First-principles data

- O₇Ti₂Tl₂ [C2/m]: DFT (r2SCAN) O 2p orbital occupancy per atom 4.9, band center ε_2p − E_VBM of occupied O states -1.99 eV
- Ag₃PdY₄ [P4/mmm]: DFT (r2SCAN) Y 4d orbital occupancy per atom 2.1, occupied Y 4d band center relative to the Fermi level -1.97 eV, Pd 4d orbital occupancy per atom 9.3, occupied Pd 4d band center relative to the Fermi level -3.30 eV, Ag 4d orbital occupancy per atom 9.7, occupied Ag 4d band center relative to the Fermi level -5.24 eV
- Co₅MnPt₆ [P2/m]: DFT (r2SCAN) Mn 3d orbital occupancy per atom 5.6, occupied Mn 3d band center relative to the Fermi level -2.68 eV, Co 3d orbital occupancy per atom 7.6, occupied Co 3d band center relative to the Fermi level -2.80 eV, Pt 5d orbital occupancy per atom 9.0, occupied Pt 5d band center relative to the Fermi level -3.71 eV
- Sc3Mg4Pd4 [Immm]: DFT (r2SCAN) Sc 3d orbital occupancy per atom 1.8, occupied Sc 3d band center relative to the Fermi level -1.99 eV, Pd 4d orbital occupancy per atom 9.5, occupied Pd 4d band center relative to the Fermi level -3.55 eV